First-principles data

Task: estimate the r²SCAN+rVV10 on rescaled rev-vdW-DF2 geometries result for one Ti atom filling a single Si vacancy in the top atomic layer of the Si-terminated (021) facet of ZrSi2 (cell axes ordered c < a < b) (remark: the same calculation in rev-vdW-DF2 missed its lab check on pure metals; magnetic, but relaxed without spin).
Answer: E_f(Ti_Si) with respect to solid Ti and Si 1.71 eV and energy of the impurity at this site relative to the same kind of site 5.6 Å deep (negative means more stable here) 0.65 eV

Q: What does RPBE on rescaled rev-vdW-DF2 geometries give for Mo in place of one Ru atom 2.1 Å below the Al/Ru-terminated RuAl(110) surface (remark: the same calculation in rev-vdW-DF2 missed its lab check on pure metals)?
A: The E_f(Mo_Ru) with respect to solid Mo and Ru is 0.24 eV and the energy of the impurity at this site relative to the same kind of site 4.2 Å deep (negative means more stable here) is -0.81 eV.

Task: estimate the rev-vdW-DF2 result for the Ni_Si defect 3.4 Å beneath the Si/Ti-terminated (210) surface of TiSi (axis convention b < c < a) (remark: this method missed its lab check on pure metals).
Answer: substitutional defect formation energy E_f (μ_Ni from ferromagnetic bulk Ni, μ_Si from bulk Si) 0.79 eV and energy of the impurity at this site relative to the same kind of site 5.0 Å deep (negative means more stable here) -0.07 eV

Task: estimate the r²SCAN+rVV10 on rescaled rev-vdW-DF2 geometries result for one Ru atom filling a single Si vacancy 2.1 Å beneath the Sc-terminated (010) facet of ScSi (cell axes ordered c < a < b) (remark: the same calculation in rev-vdW-DF2 missed its lab check on pure metals; run without spin, though it may be magnetic).
Answer: E_f(Ru_Si) with respect to solid Ru and Si 1.19 eV